Calculated properties

monoclinic ordered Hg0.25Zn0.75S0.5Se0.5 (Cm) (-0.75% uniaxial strain parallel to [100]) was studied in HSE06@PBE, where its calculated band gap equals 1.4 eV.
tetragonal HfCoNiSi2 (I-4m2) (shear strain of +2.25% between the [100] and [001] directions) was studied in PBE, where its calculated band gap equals 0.0 eV.
In3GaPSb3 (Pmm2) (+2.4% uniaxial strain along [001]) was studied in r²SCAN+rVV10, where its calculated band gap equals 0.0 eV.
trigonal In2AlSb3 (P3m1) (+2% uniaxial strain parallel to [11-20]) was studied in LAK, where its calculated band gap equals 0.3 eV.